crystal, space group, method, result
CrO7SbY2, #74, HSE06, calculated E_gap 3.53 eV
CaNi, #63, r2SCAN, 3d-projected electron count per Ni site in the occupied bands 9.1; centre of gravity of the occupied Ni 3d states with respect to the Fermi energy -1.63 eV